{"compound": "Sc3GaN4", "space_group": "P4/mmm", "method": "GGA-PBE", "formation energy from the elements [eV per atom]": -1.38}
{"compound": "NbO4W", "space_group": "Cmmm, no. 65", "system": "-2.4% biaxial strain parallel to (100), zero out-of-plane strain", "method": "DFT-LDA", "DOS within ~0.2 eV of EF [states/eV per atom]": 0.439, "E_strain [meV atom⁻¹]": 32.99, "average of the two in-plane principal stresses (tension taken as positive) [GPa]": -20.50}